| Crystal | Symmetry | Case | Functional | Remark | DOS near EF (about ±0.4 eV) [states/eV per atom] |
|---|---|---|---|---|---|
| In3AsSb2 | P-3m1 | Se substituting for As, 1 in 4 | DFT (PBEsol) | doubtful | 0.454 |
| Ti₂CN | #166 | phosphorus-for-nitrogen substitution, x_P = 25% | DFT (LDA) | - | 0.345 |